Formula; Symmetry; Functional; Remark; Result; lab value
CrSeI; Pmmn; r2SCAN+rVV10; the magnetic order is undecided; "largest local moment 2.94 Bohr magnetons; magnetisation μ_0M 0.43 T; ferromagnetic stabilization energy relative to the lowest competing magnetic order 0.0 meV per magnetic atom"; -
TbLuW2C3; Cm; PBEsol, Reuss's bound at 300 K; -; bulk modulus in the Reuss approximation at 300 K calculated with the PBEsol functional 173 GPa; -
InSCl; P21/m; vdW-DF3-opt2; -; total magnetic moment per atom 0.0 μB per atom; -
PtB; P-3m1; DFT (r2SCAN); -; "density 14.29 g/cm^3; energy relative to competing phases 480 meV per atom; cohesive energy of the solid 5.67 eV per atom; DOS at E_F 0.39 per eV per atom"; PtB (P63/mmc): density 17.253 g/cm³ (X-ray)
MoRh2Zn intermetallic; P4/mmm; DFT (r2SCAN); -; mean atomic volume 14 Å³/atom; -
barium tin sulfide (BaSnS2); Cc; r2SCAN+rVV10; -; "density 4.51 g/cm^3; energy relative to competing phases 16 meV per atom; cohesive energy of the solid 4.48 eV per atom"; BaSnS2 (monoclinic, P21/c): density 4.65 g/cm³ (calculated from X-ray cell)
lutetium platinum cadmium antimonide (LuPt2CdSb2); P-4m2; DFT (r2SCAN); -; heat of formation -0.8 eV per atom; -
vanadium osmium silicide (V2OsSi); Ama2; DFT (r2SCAN); -; heat of formation -0.6 eV per atom; -